At the r²SCAN level, CoPSe (cobalt phosphoselenide) [No. 61] shows a K/μ of 1.22, a vl of 6.74 km/s, a sound velocity vT (shear mode) of 4.22 km/s, an average acoustic velocity of 4.65 km/s, a θD of 565 K and a minimum lattice thermal conductivity κ_min of 1.4 W/mK.

According to r²SCAN, CrMnCoGa [No. 216] (remark: metallic, and in good metals electrons carry most of the heat) has a K/μ of 1.69, a vl of 5.41 km/s, a sound velocity vT (shear mode) of 3.11 km/s, an average acoustic velocity of 3.45 km/s, a θD of 439 K and a minimum lattice thermal conductivity κ_min of 1.2 W/mK.

At the r²SCAN level, PtCu2Zn [No. 119] (remark: metallic, and in good metals electrons carry most of the heat) shows a K/μ of 3.12, a vl of 4.52 km/s, a sound velocity vT (shear mode) of 2.14 km/s, an average acoustic velocity of 2.41 km/s, a θD of 305 K and a minimum lattice thermal conductivity κ_min of 0.89 W/mK.

At the r²SCAN level, V5Ru6Si [P2/m] (remark: metallic, and in good metals electrons carry most of the heat) shows a K/μ of 2.45, a vl of 6.65 km/s, a sound velocity vT (shear mode) of 3.42 km/s, an average acoustic velocity of 3.83 km/s, a θD of 482 K and a minimum lattice thermal conductivity κ_min of 1.3 W/mK.

At the r²SCAN level, TaCrRh6 [No. 123] (remark: metallic, and in good metals electrons carry most of the heat) shows a K/μ of 1.72, a vl of 6.04 km/s, a sound velocity vT (shear mode) of 3.46 km/s, an average acoustic velocity of 3.84 km/s, a θD of 474 K and a minimum lattice thermal conductivity κ_min of 1.2 W/mK.

At the r²SCAN level, Zr3RhPt2ZnAl2 [No. 38] (remark: metallic, and in good metals electrons carry most of the heat) shows a K/μ of 3.03, a vl of 4.99 km/s, a sound velocity vT (shear mode) of 2.39 km/s, an average acoustic velocity of 2.69 km/s, a θD of 308 K and a minimum lattice thermal conductivity κ_min of 0.81 W/mK.

At the r²SCAN level, ordered Ba1.5Sr1.5Mg [No. 71] (remark: metallic, and in good metals electrons carry most of the heat) shows a K/μ of 1.48, a vl of 2.84 km/s, a sound velocity vT (shear mode) of 1.69 km/s, an average acoustic velocity of 1.88 km/s, a θD of 151 K and a minimum lattice thermal conductivity κ_min of 0.25 W/mK.

According to r²SCAN, V2CrGa [Ama2] (remark: metallic, and in good metals electrons carry most of the heat) has a K/μ of 1.37, a vl of 5.85 km/s, a sound velocity vT (shear mode) of 3.55 km/s, an average acoustic velocity of 3.93 km/s, a θD of 486 K and a minimum lattice thermal conductivity κ_min of 1.2 W/mK.

According to r²SCAN, ScNbSnC [No. 186] (remark: metallic, and in good metals electrons carry most of the heat) has a K/μ of 1.57, a vl of 6.09 km/s, a sound velocity vT (shear mode) of 3.58 km/s, an average acoustic velocity of 3.96 km/s, a θD of 462 K and a minimum lattice thermal conductivity κ_min of 1.1 W/mK.

According to r²SCAN, CsK2Sc(PO4)2 [No. 164] has a K/μ of 1.68, a vl of 5.89 km/s, a sound velocity vT (shear mode) of 3.40 km/s, an average acoustic velocity of 3.77 km/s, a θD of 458 K and a minimum lattice thermal conductivity κ_min of 1.2 W/mK.

According to r²SCAN, Sc2Ni2Ge [No. 15] (remark: metallic, and in good metals electrons carry most of the heat) has a K/μ of 2.95, a vl of 5.48 km/s, a sound velocity vT (shear mode) of 2.65 km/s, an average acoustic velocity of 2.98 km/s, a θD of 355 K and a minimum lattice thermal conductivity κ_min of 0.96 W/mK.

According to r²SCAN, AgAu2 [No. 139] (remark: metallic, and in good metals electrons carry most of the heat) has a K/μ of 5.40, a vl of 3.27 km/s, a sound velocity vT (shear mode) of 1.26 km/s, an average acoustic velocity of 1.43 km/s, a θD of 164 K and a minimum lattice thermal conductivity κ_min of 0.48 W/mK.